First-principles data

CuSc2TiO6 in P21/c by r2SCAN+U => maximum on-site magnetic moment 0.56 Bohr magnetons, magnetization 0.00 T, E(lowest non-FM order) − E(FM) -118 meV per magnetic atom
radium cobalt oxide Ra<sub>3</sub>CoO<sub>5</sub> in I4/mcm, #140 by r2SCAN+U => maximum on-site magnetic moment 2.95 Bohr magnetons, magnetization 0.00 T, E(lowest non-FM order) − E(FM) -1.3 meV per magnetic atom